Simulation summary

(1 0 0)-oriented SnGeSi surface [C2/m], 6.2 Å thick hydrogen-passivated film / PBEsol / IP: 4.71 eV
Ga2O3 (gallium(III) oxide) [R-3], (11-20) face, thickness t = 5.1 Å / MACE-MPA-0 (machine-learned potential) / γ_surf: 0.98 J m⁻²